Simulation summary

Within PET-MAD-S 1.6 (machine-learned potential), Rb$_{2}$CdFCl$_{3}$ (Immm, orthorhombic) is found to have a bulk modulus of 27 GPa.
Sr$_{2}$Ca$_{2}$MgCdP$_{4}$ (Cm, monoclinic) was studied in r²SCAN, where its bulk modulus equals 49 GPa.
Hf3ZrSe6 (R-3) was studied in PET-MAD-S 1.6 (machine-learned potential), where its bulk modulus equals 70 GPa.
TiMo$_{3}$ (Immm, orthorhombic) was studied in GGA-PBEsol, where its bulk modulus equals 233 GPa.
MgGdAg (P-62m) was studied in r²SCAN (remark: not the ground state; doubtful: it relaxed to a cell whose proportions differ from the given one's by over 8%), where its bulk modulus equals 58 GPa.
Within PET-MAD-S 1.6 (machine-learned potential), TaNbAsP (Cm, monoclinic) is found to have a bulk modulus of 164 GPa.
Within PET-OMat-S (machine-learned potential), CdHg$_{2}$STe$_{2}$ (Cmc2$_{1}$, orthorhombic) is found to have a bulk modulus of 38 GPa.
ordered Hg$_{0.25}$Cd$_{0.75}$S (Amm2, orthorhombic) was studied in r²SCAN, where its bulk modulus equals 60 GPa.
Within GGA-PBEsol, Ca2Cu3AlGe4 (P-4m2) is found to have a bulk modulus of 85 GPa.
Within MACE-MPA-0 (machine-learned potential), Ta$_{2}$Ni$_{3}$ (P4/nmm, tetragonal) is found to have a bulk modulus of 178 GPa.
Within HSE, Co$_{4}$P$_{4}$TeSe$_{3}$ (Pc, monoclinic) is found to have a bulk modulus of 131 GPa.
Within PET-OMat-S (machine-learned potential), FeSbTe (Pnma, orthorhombic) (remark: not the ground state) is found to have a bulk modulus of 31 GPa.
Na5HCl4 (I4/mmm) was studied in GGA-PBEsol, where its bulk modulus equals 25 GPa.
Within MACE-MPA-0 (machine-learned potential), PtNiCu$_{2}$ (P4mm, tetragonal) is found to have a bulk modulus of 172 GPa.
Within r²SCAN, InAlS2 (P-1) is found to have a bulk modulus of 22 GPa.
Within PET-MAD-S 1.6 (machine-learned potential), Pb$_{2}$HgF$_{6}$ (Immm, orthorhombic) is found to have a bulk modulus of 81 GPa.
Within GGA-PBEsol, Cs$_{2}$PbCl$_{2}$Br$_{2}$ (I4/mmm, tetragonal) is found to have a bulk modulus of 17 GPa.
W$_{2}$TiSiC$_{4}$ (P3m1, trigonal) was studied in GGA-PBEsol, where its bulk modulus equals 219 GPa.
InGa$_{3}$Al$_{2}$P$_{3}$Sb$_{2}$As (P1, triclinic) was studied in PET-OMat-S (machine-learned potential), where its bulk modulus equals 57 GPa.
Within GGA-PBEsol, ordered CaAs$_{0.25}$P$_{1.75}$ (Cm, monoclinic) (remark: doubtful: the cells may differ in a second way, such as a distortion that only some of them made, so their differences needn't come from the stated change) is found to have a bulk modulus of 58 GPa.
Within GGA-PBEsol, AgAlSTe (Cc, monoclinic) is found to have a bulk modulus of 60 GPa.
Within HSE, W$_{4}$CoCuAl$_{10}$ (P4/mmm, tetragonal) is found to have a bulk modulus of 166 GPa.
Within HISS, K$_{3}$H$_{2}$F (P$\bar{3}$m1, trigonal) is found to have a bulk modulus of 20 GPa.
Na$_{3}$LiMn$_{2}$Br$_{4}$Cl$_{4}$ (Pm, monoclinic) was studied in r²SCAN, where its bulk modulus equals 19 GPa.